* H⁺ dissociation from C$_{3}$H$_{8}$NO$_{2}$⁺ (the conjugate acid of C$_{3}$H$_{7}$NO$_{2}$) in aqueous medium, ligand, in any protonation state: β-alaninate: r²SCAN-D4/SMD//B3LYP-D4 with 12 explicit outer waters (remark: the method's mean absolute error on like measurements is 2.0 log units) pKa (25 °C) 0.6
* intermediate of the gas-phase ligand exchange Pt(CH3)2(cod) + AlH3 → PtH(CH3)(cod) + AlH2(CH3), singlet, with both the old and the new bonds; cod: 1,5-cyclooctadiene: PBE0-D3(BJ)//ωB97X-D3(BJ) (remark: not checked against measurements) H(298 K) − ΣH(free reactants, 298 K) -93.5 kJ/mol
* amorphous In-Ga oxide (In:Ga = 1:2), O atom (bonded to 1 In and 2 Ga; to 3 Ga without the defect; 2.80 Å from the defect) at interstitial H (charge -1; as H on metal; nearest metals Ga at 1.5 Å, Ga at 2.2 Å, Ga at 2.8 Å, Ga at 3.1 Å and Ga at 3.7 Å): LAK on r²SCAN geometries (remark: such values missed their lab check; a learned potential made the glass; usually not the lowest form at this charge; includes a lasting rearrangement of the glass; the sign means little, as η is near 1) ¹⁷O NMR quadrupolar coupling parameter C_Q -4.31 MHz
* Cl adsorbed on the Si-terminated (112) surface of tetragonal MoSi$_{2}$ with 12.1 preadsorbed O atoms per nm², 1.24 nm² cell: RPBE//rev-vdW-DF2 (remark: the same calculation in rev-vdW-DF2 missed its lab check on clean surfaces; the surface itself rearranges; the layer has a lower arrangement that the search missed; may include a further rebuilding of the surface) adsorption energy (negative values indicate binding) -2.96 eV, adsorption energy relative to that on the clean surface (positive = destabilized) 0.49 eV
* amorphous HfO2, reaction Hf-O + H2O → Hf-OH + H-O of one molecule with one Hf-O bond, mean over 3 typical bonds: rev-vdW-DF2 on r²SCAN+rVV10 geometries (remark: barely checked against measurements; a learned potential made the glass; probably about 0.2 eV too low, to judge by coupled cluster on molecules; the search is unsure in glasses with a metal; many such bonds gave no path; at some sites the attacked bond doesn't fully break; at some sites it includes a lasting rearrangement of the glass; at some sites a higher saddle may lie on the way) saddle-point energy (isolated molecule + pristine glass taken as zero) 2.06 eV
* alpha-Al2O3 (R-3c), C on Al's site next to C on Al's site, charge -2, atom: O with 1 C at 1.42 Å and 3 Al at 1.92 to 2.20 Å, 1.4 Å from the defect: r2SCAN meta-GGA (remark: leaves out electrons in basins with no nucleus) ground-state Bader charge of O -1.43 e, change in O Bader charge relative to the perfect crystal 0.24 e
* hydrogen-passivated Si(100)-2×1 surface with one hydrogen atom on each dimer atom, etch step (*Si)2(*SiH)Si(CH3) + H2O(g) → (*Si)2Si(CH3)(OH) + *SiH2 (H2O breaking the Si-Si dimer bond), 1.18 nm² cell: HSE06-D3(BJ)//r²SCAN+rVV10 (remark: r2SCAN+rVV10 missed its lab check on barriers) E$_{a}$ (from the adsorbed state) 1.57 eV, transition state energy E$_{TS}$ referenced to the free reactants 1.38 eV, reverse activation energy 1.96 eV, overall activation barrier ΔE‡ (largest uphill difference between any state and a subsequent one) 1.57 eV
* amorphous In-Ga-Zn oxide (In:Ga:Zn = 2:1:1), O atom (bonded to 1 In and 3 Zn at 2.00 to 2.11 Å), defect-free, quenched sample 3: LAK on r²SCAN geometries (remark: such values missed their lab check; a learned potential made the glass; the sign means little, as η is near 1) ¹⁷O NMR quadrupolar coupling parameter C_Q -2.46 MHz
* the gas-phase reaction TiCl4(NH2Me) → TiCl4 + MeNH2: a collision-limit estimate on ωB97M(2)//PBE0-D3(BJ) (remark: not checked against measurements) log10 of the upper limit to the high-pressure-limit rate constant (s⁻¹) at 200 °C 9.1, log10 of the upper limit to the high-pressure-limit rate constant (s⁻¹) at 300 °C 10.6, log10 of the upper limit to the high-pressure-limit rate constant (s⁻¹) at 400 °C 11.7
* amorphous In-Ga-O with In:Ga = 1:5, H atom (neighbours Ga at 1.63 Å (which has 3 O), Ga at 1.75 Å (4 O); nearest O at 2.43 and 2.67 Å) at an O vacancy holding one H (charge +1; as H on metal; the missing O was bonded to 3 Ga; nearest metals Ga at 1.8 Å, Ga at 1.8 Å, Ga at 2.2 Å, Ga at 3.5 Å and Ga at 3.9 Å): LAK on r²SCAN geometries (remark: such values missed their lab check, which had only other elements; a learned potential made the glass) nuclear quadrupole coupling constant C_Q of ²H 0.077 MHz, η (EFG) 0.42
* 3C-SiC, Ga$_{\mathrm{Si}}$, charge -1: PBEsol (partly with r²SCAN force constants) + T-matrix (remark: not checked against measurements; the defect's scattering is probably a little low; a weak resonance can come from the cell's size) phonon-scattering resonance frequency f$_{res}$ 5.6 THz
* scission of surface-bound CCHCHCHCHCO into surface-bound CHCHCHCHC and CO on Rh(111): optB88-vdW//rev-vdW-DF2 (remark: the same calculation in rev-vdW-DF2 missed its lab check) activation energy (E$_{a}$) relative to the adsorbed reactant state 0.78 eV